DFT (LDA) gives neutral antisite Sb on the Au sublattice in Au2Ga2Sb in P6_3/mmc, No. 194 (30-atom cell, from the pure elements) (remark: doubtful: it includes the strain energy of another functional's geometry) a formation energy of 0.62 eV.
WC predicts that neutral antisite Al on the Mo sublattice (site 3 of 3) in NbMo3Al2C2 in P3m1, No. 156 (32-atom cell, from the pure elements) (remark: doubtful: it includes the strain energy of another functional's geometry) has a formation energy of 1.03 eV.
PET-OMat-S (machine-learned potential) gives neutral antisite Pt on the Co sublattice in Co2PtTe4 in Fd-3m, No. 227 (28-atom cell, from the pure elements) a formation energy of -0.44 eV.
r2SCAN+D3(BJ) predicts that a neutral Se vacancy (site 2 of 4) in SnPt2S2Se4 in Cm, No. 8 (36-atom cell, from the pure elements) has a formation energy of 2.24 eV.
r2SCAN+rVV10 predicts that a neutral Sr vacancy in SrMoF6 in Fm-3m, No. 225 (32-atom cell, from the pure elements) has a formation energy of 6.98 eV.
DFT-HSE06 predicts that a neutral Pt vacancy (site 3 of 3) in Pt5In in C2/m, No. 12 (36-atom cell, In-rich) (remark: doubtful: it includes the strain energy of another functional's geometry) has a formation energy of 0.22 eV.
MACE-MPA-0 (machine-learned potential) gives a neutral Al vacancy (site 2 of 7) in Al7As6Sb in R3m (42-atom cell, from the pure elements) a formation energy of 2.31 eV.
DFT-r2SCAN gives a neutral Pd vacancy in Fe4Pt3Pd in P4/mmm, No. 123 (32-atom cell, from the pure elements) (remark: doubtful: it includes the strain energy of another functional's geometry) a formation energy of 1.75 eV.
mBEEF predicts that a neutral Li interstitial in Ge3Si13 in Pmm2 (32-atom cell, Ge-rich) (remark: doubtful: it includes the strain energy of another functional's geometry) has a formation energy of 0.39 eV.
DFT-HSE06 gives a neutral Ge vacancy (site 2 of 6) in Ge5Si in C2, No. 5 (48-atom cell, Si-rich) (remark: doubtful: it includes the strain energy of another functional's geometry) a formation energy of 3.23 eV.
optB86b-vdW predicts that a neutral C interstitial in Hf2CN in R3m, No. 160 (28-atom cell, from the pure elements) (remark: doubtful: it includes the strain energy of another functional's geometry) has a formation energy of 1.12 eV.
DFT-r2SCAN predicts that a neutral Au interstitial in La2Pd4AuSb3 in P-4m2 (30-atom cell, from the pure elements) (remark: doubtful: it includes the strain energy of another functional's geometry) has a formation energy of 1.61 eV.
vdW-DF-cx gives a neutral Te vacancy (site 6 of 6) in CdHgZnTe3 in P3m1, No. 156 (36-atom cell, from the pure elements) (remark: doubtful: it includes the strain energy of another functional's geometry) a formation energy of 2.19 eV.
mBEEF predicts that a neutral Si vacancy (site 6 of 8) in Si8Ge3Sn5 in P1, No. 1 (32-atom cell, from the pure elements) (remark: doubtful: it includes the strain energy of another functional's geometry) has a formation energy of 1.93 eV.
DFT-PBEsol gives a neutral S vacancy (site 4 of 8) in HgZn3S4 in R3m, No. 160 (48-atom cell, from the pure elements) a formation energy of 3.78 eV.
PET-OMAD-S (machine-learned potential) predicts that a neutral Al vacancy (5-fold site) in BaAuAl6 in P4/mmm, No. 123 (32-atom cell, from the pure elements) has a formation energy of 1.19 eV.
DFT-r2SCAN predicts that neutral antisite I on the Br sublattice in Rb2PdI2Br4 in I4/mmm, No. 139 (36-atom cell, from the pure elements) has a formation energy of 0.42 eV.
PET-OMat-S (machine-learned potential) predicts that a neutral As vacancy (site 1 of 5) in Ga3Al3PAs5 in P1 (24-atom cell, from the pure elements) has a formation energy of 3.07 eV.
DFT-HSE06 predicts that a neutral W vacancy in NbWGeSi3 in P4mm, No. 99 (24-atom cell, from the pure elements) (remark: doubtful: it includes the strain energy of another functional's geometry) has a formation energy of 3.98 eV.
MACE-MPA-0+D3(BJ) (machine-learned potential) gives a neutral Ti vacancy (site 1 of 2) in BaSr2Ti3O9 in P-3m1, No. 164 (30-atom cell, from the pure elements) a formation energy of 13.97 eV.
PET-MAD-S 1.6 (machine-learned potential) gives a neutral N interstitial in Hf6TiN7 in R-3 (28-atom cell, from the pure elements) a formation energy of 3.33 eV.
PET-OMat-S (machine-learned potential) predicts that a neutral La vacancy (next to 2 Ge and 1 In) in La4InGe in P21/m (24-atom cell, from the pure elements) has a formation energy of 0.69 eV.
r2SCAN+D3(BJ) gives a neutral P vacancy (site 5 of 8) in Ga5Al3P8 in Cm, No. 8 (32-atom cell, from the pure elements) a formation energy of 3.71 eV.
r2SCAN+D3(BJ)-ATM predicts that a neutral Pd vacancy (site 2 of 3) in MoPd5 in Cmmm (36-atom cell, Mo-rich) has a formation energy of 1.64 eV.
DFT-r2SCAN gives a neutral Pt-on-Mo antisite (site 4 of 5) in WMo8Pt3 in P2/m (24-atom cell, from the pure elements) a formation energy of -0.72 eV.
DFT-PBEsol predicts that a neutral S vacancy (site 4 of 5) in Cd8S5Te3 in Cm, No. 8 (32-atom cell, from the pure elements) has a formation energy of 2.66 eV.
DFT-HSE06 predicts that a neutral La vacancy in Ba2La2ZnW2O12 in R-3, No. 148 (38-atom cell, from the pure elements) (remark: doubtful: it includes the strain energy of another functional's geometry) has a formation energy of 13.95 eV.
DFT-HSE06 predicts that a neutral Ge vacancy (site 4 of 7) in Ge7Si4C in Cm, No. 8 (36-atom cell, from the pure elements) (remark: doubtful: it includes the strain energy of another functional's geometry) has a formation energy of 3.61 eV.
SevenNet-0 (machine-learned potential) predicts that a neutral Ba vacancy in Ba4P2S in I4_1/amd, No. 141 (28-atom cell, from the pure elements) has a formation energy of 3.41 eV.
DFT-PBEsol predicts that a neutral O vacancy (site 1 of 4) in Mg2V2O7 in C2/c, No. 15 (44-atom cell, from the pure elements) has a formation energy of 5.12 eV.
SevenNet-0 (machine-learned potential) gives neutral antisite Al on the Zn sublattice (site 2 of 3) in ScZn3AlO6 in R3m, No. 160 (33-atom cell, from the pure elements) a formation energy of -2.65 eV.
DFT-PBEsol predicts that a neutral O vacancy (next to 2 Cu and 1 Hf) in CuInHfO4 in Pmc2_1, No. 26 (28-atom cell, from the pure elements) has a formation energy of 3.51 eV.